DFT results

## LuSi (Cmcm, orthorhombic), 0.2 at.% excess Lu
RPBE + dilute-defect thermodynamics results
remark: the same calculation in r2SCAN missed its lab check on diffusion in compounds; a lower path may exist
Q_eff ∥ c (300 °C, Si antisite-vacancy pair, formation + migration): 10.50 eV

## RuSi (Pm-3m, cubic), 0.2 at.% excess Si
RPBE + dilute-defect thermodynamics results
remark: the same calculation in r2SCAN missed its lab check on diffusion in compounds; may depend on the cell's size
effective activation energy for diffusion via the Si antisite-vacancy pair at 300 °C (formation + migration): 3.45 eV

## CaSi (Cmcm), 0.2 at.% excess Si
PBEsol + dilute-defect thermodynamics results
remark: the same calculation in r2SCAN missed its lab check on diffusion in compounds; a lower path may exist
Q_eff ∥ c (300 °C, Si antisite-vacancy pair, formation + migration): 1.16 eV
c-axis effective activation energy for diffusion mediated by Si interstitials at 300 °C, E_f + Em: 1.58 eV

## RhSi (P2_13, cubic), 0.2 at.% excess Si
RPBE + dilute-defect thermodynamics results
remark: the same calculation in r2SCAN missed its lab check on diffusion in compounds; a lower path may exist
effective activation energy for diffusion via the Si antisite-vacancy pair at 300 °C (formation + migration): 3.86 eV
effective Ea of diffusion by the divacancy mechanism at 300 °C, sum of formation and migration energies: 3.06 eV